Calculated properties

Crystal, System, Functional, Remark, Result
wurtzite AlN with Ca on 16.7% of the cation sites and Ge on 16.7% of the cation sites, "stress-free, one quasi-random Al32Ca8Ge8N48 cell", r2SCAN+rVV10, this method missed its lab check, optical permittivity perpendicular to c 4.70; optical permittivity along c 4.82
reaction [Al(C2O4)(H2O)4]⁺(aq) ⇌ [Al(C2O4)(OH)(H2O)3](aq) + H⁺(aq), "ligand, in any protonation state: oxalate", DLPNO-CCSD(T)/CBS//B3LYP-D4 plus ωB97M-V/SMD solvation with no outer waters and a literature proton hydration energy, the same calculation in ωB97M-V/SMD missed its lab check; the method's mean absolute error on like measurements is 4.4 log units, pKa at 25 °C 1.5